{"compound": "MgLaAg2 (10-10)", "space_group": "P63/mmc, no. 194", "system": "thickness t = 4.2 Å", "method": "r2SCAN meta-GGA", "density of states within about 0.2 eV of the Fermi level [states/eV per atom]": 0.870}
{"compound": "L10 AuCu", "space_group": "P4/mmm", "system": "Li substituting for Cu, 1 in 16", "method": "r2SCAN meta-GGA", "mean distance from the doped site to its 12 nearest neighbours [Å]": 2.749, "change in volume per atom [%]": 0.044}